Computed values

At the DD-RSH-CAM level, P on O's site in cubic Sc2O3 (Ia-3) (remark: an unsure finite-size correction; the host's gap may be too wide; this method missed its lab check) shows a (+5/+7) level relative to the valence band maximum of 2.31 eV and a (+5/+7) level's depth below the conduction band minimum of 4.97 eV.
According to DFT (r2SCAN), F on O's site next to La on Hf's site in HfZrO4 (Pc) (an ordered alloy, in its lowest form at each charge) (remark: not checked against measurements) has a (-2/-1) level relative to the valence band maximum of 4.45 eV, a dε(-1/-2)/dP, referenced to the VBM of 12 meV/GPa and a linear pressure coefficient of E<sub>CBM</sub> − ε(-1/-2) of 1 meV/GPa.
At the G0W0 from r2SCAN + r2SCAN+rVV10 relaxation energies level, the Ru<sub>Mg</sub> defect in ordered Mg<sub>0.75</sub>Cd<sub>0.25</sub>Te (P-43m) (ordered alloy) (remark: spin-orbit coupling matters here, and is left out; less sure for a partly filled d or f shell; the host's gap may be too narrow; not converged with the cell's size; not checked against measurements) shows a (+1/+2) level relative to the valence band maximum of 0.78 eV.
According to hybrid DFT (HSE06), Cl on As's site in Al4Sb3As (P-43m) (an ordered alloy) (remark: spin-orbit coupling matters here, and is left out) has a (0/+2) level relative to the valence band maximum of 0.85 eV and a (0/+2) level's depth below the conduction band minimum of 0.58 eV.
According to r2SCAN+rVV10 with HSE06 band edges, the W<sub>i</sub> defect in Bi<sub>3</sub>SbTe<sub>6</sub> (R-3m) (ordered alloy) (remark: a lower state may be missing; spin-orbit coupling matters here, and is left out; less sure for a partly filled d or f shell; a charge may not be stable; this method missed its lab check) has a (+2/+3) level relative to the valence band maximum of 0.34 eV, a (+2/+3) level's depth below the conduction band minimum of 0.36 eV, a (+1/+2) level relative to the valence band maximum of 0.55 eV, a (+1/+2) level's depth below the conduction band minimum of 0.15 eV, a (0/+1) level relative to the valence band maximum of 0.62 eV and a (0/+1) level's depth below the conduction band minimum of 0.08 eV.
According to hybrid DFT (HSE06), a nearest-neighbor B<sub>C</sub>–Mg<sub>Si</sub> pair in 4H-SiC (C k site and Si k site, total magnetization 0 μB at defect charge -1 and 1 μB at -2, relaxed to a metastable local minimum at charge -1) has a (-2/-1) level relative to the valence band maximum of 1.83 eV and a (-2/-1) level's depth below the conduction band minimum of 1.31 eV.
According to DFT (r2SCAN), a nearest-neighbor Al<sub>Sn</sub>–Zn<sub>Sn</sub> pair in rutile SnO<sub>2</sub> (energetically preferred configuration in each charge state) (remark: the pair may not be bound; not checked against measurements) has a (-3/-2) level relative to the valence band maximum of 1.29 eV, a dε(-2/-3)/dP, referenced to the VBM of 8 meV/GPa and a linear pressure coefficient of E<sub>CBM</sub> − ε(-2/-3) of 45 meV/GPa.
According to DD-r2SCAN, a nearest-neighbor Ca<sub>Al</sub>–v<sub>N</sub> pair in wurtzite AlN (P6<sub>3</sub>mc) (energetically preferred configuration in each charge state) (remark: not checked against measurements) has a (0/+1) level relative to the valence band maximum of 2.32 eV, a dε(+1/0)/dP, referenced to the VBM of -14 meV/GPa and a linear pressure coefficient of E<sub>CBM</sub> − ε(+1/0) of 58 meV/GPa.
According to PBEsol on r2SCAN geometries, an extra Be atom in organosilicate glass (SiCOH) with two methyl groups to three Si (mean over cells' lowest sites) (remark: not checked against measurements; the glass is a bond-switching model) has a (0/+2) level relative to the valence band maximum of 2.53 eV.
At the r2SCAN with HSE06 band edges level, the Au<sub>i</sub> defect in alpha-BeO (remark: a lower state may be missing; spin-orbit coupling matters here, and is left out; less sure for a partly filled d or f shell; the carriers may be the host's own; the host's gap may be too narrow; the guest may have taken a host atom's site) shows a (-1/+1) level relative to the valence band maximum of 5.95 eV and a (-1/+1) level's depth below the conduction band minimum of 3.62 eV.
At the HISS level, Ta on Al's site in alpha-Al2O3 (R-3c) (net spin 2 μB at charge 0 and 3 μB at charge -1) (remark: this method missed its lab check) shows a (-1/0) level relative to the valence band maximum of 7.48 eV and a (-1/0) level's depth below the conduction band minimum of 1.97 eV.
At the G0W0 from r2SCAN + r2SCAN relaxation energies level, the Ag<sub>i</sub> defect in C-type Dy<sub>2</sub>O<sub>3</sub> (remark: a lower state may be missing; less sure for a partly filled d or f shell; the carriers may be the host's own; the host's gap may be too narrow; not converged with the cell's size; not checked against measurements) shows a (+1/+2) level relative to the valence band maximum of 0.82 eV.